Computed values

Formula, Space group, Method, Average net Bader charge per Ba atom [e], Average net Bader charge per Zn atom [e], Average net Bader charge per F atom [e]
barium zinc fluoride (BaZnF4), Cmc2_1, r²SCAN, 1.74, 1.50, -0.81